## rhombohedral Ca<sub>2</sub>MgZn<sub>3</sub> (space group R-3m), neutral Ca-on-Mg antisite defect, 24-atom cell, from the pure elements
PET-MAD-S 1.6 (machine-learned potential) results
formation energy: 0.83 eV

## PrRu2Ge2 (space group I4/mmm), neutral Va_{Pr} center, 25-atom cell, from the pure elements
MACE-MPA-0 (machine-learned potential) results
formation energy: 4.35 eV